Calculated properties

Formula; Space group; Case; Theory; Calculated largest energy gap near the Fermi level [eV]; Calculated energy separation between the highest filled and lowest empty states [eV]
MgZn5S5Se; R3m; neutral Zn interstitial, 36-atom cell; r2SCANh; 1.852; 1.852